First-principles data

Within r²SCAN, hexagonal hafnium nickel gallium nitride Hf4NiGaN2 [P-6m2] (with the lattice vectors of Hf4ZnGaN2) is found to have an average nearest-neighbor distance ⟨dNN⟩ of 2.404 Å and a Ni-site bond length averaged over the 12 nearest neighbours of 2.971 Å. Within GGA-PBEsol, monoclinic NaHO is found to have a ρ of 2.127 g cm⁻³, an average nearest-neighbor distance ⟨dNN⟩ of 1.417 Å, a unit-cell parameter a of 3.405 Å, a lattice constant b of 3.371 Å, a unit cell dimension c of 5.696 Å and a lattice parameter β (conventional cell) of 107.1 degrees. In the lab, NaHO (Cmcm) shows a density of 2.03 g/cm³. rhombohedral SrGeF [R-3m] was studied in MGGAC, where its hole conductivity effective mass (directional harmonic mean) equals 1.014 m0. Within LDA, monoclinic GeWSSe3 [Pm] (remark: doubtful: it includes the strain energy of another functional's geometry) is found to have a formation enthalpy of -0.31 eV atom⁻¹.